Task: estimate the r²SCAN result for an O vacancy with added 2 F near the interface of amorphous HfO2 on amorphous SiO2 (2.7 Å into the amorphous HfO2 from interface 1) (remark: one site in one model; the glass itself may hold the carrier; includes a wider rearrangement of the stack; involves a charge at which the stack's own anions bond to each other; the same calculation in HSE06 missed its lab check).
Answer: transition level above valence band of amorphous HfO2 (+2/0) 0.28 eV

Task: estimate the r²SCAN result for interstitial O near the interface of amorphous HfO2 on amorphous Al2O3 (1.7 Å into the amorphous Al2O3 from interface 1, bonded to 2 Al + 1 Hf at charge +2, bonded to 3 Al at charge -2) (remark: one site in one model; a metastable level in HSE06; includes a wider rearrangement of the stack; its depth differs with its charge; the same calculation in HSE06 missed its lab check).
Answer: transition level above valence band of amorphous HfO2 (-1/-2) 1.01 eV